First-principles data

When neutral interstitial carbon in Zr8CO3 (space group C2/m) (36-atom cell, from the pure elements) is calculated with LDA (remark: doubtful: it includes the strain energy of another functional's geometry), the energy of formation is -1.95 eV. We ran r2SCAN on a neutral missing tin atom in Pt5SnP (space group P4/mmm) (28-atom cell, from the pure elements) and found that its energy of formation is 1.12 eV. When a neutral cobalt-on-iridium antisite defect in Sc4IrCo2 (space group R-3m) (28-atom cell, from the pure elements) is calculated with PBEsol, the energy of formation is 1.35 eV. When a neutral missing tellurium atom (site 2 of 2) in a sheet of In8Te2Se3S3 (32-atom cell, from the pure elements) is calculated with HSE06 (remark: doubtful: it includes the strain energy of another functional's geometry), the energy of formation is 1.82 eV. When a neutral missing palladium atom (5-fold site) in Y2Pd3CuGa4 (space group P-4m2) (30-atom cell, from the pure elements) is calculated with SOGGA (remark: doubtful: it includes the strain energy of another functional's geometry), the energy of formation is 1.81 eV. We ran PBEsol on a neutral iridium-on-boron antisite defect in Ir3B2 (space group Fdd2) (30-atom cell, Ir-rich) and found that its energy of formation is 4.44 eV. When a neutral missing sulfur atom in a sheet of manganese disulphide (MnS2) (36-atom cell, Mn-rich) is calculated with r2SCAN, the energy of formation is 0.16 eV. When a neutral missing palladium atom in Ba2Pd6BSb (space group C2/m) (30-atom cell, from the pure elements) is calculated with r2SCAN, the energy of formation is 0.95 eV.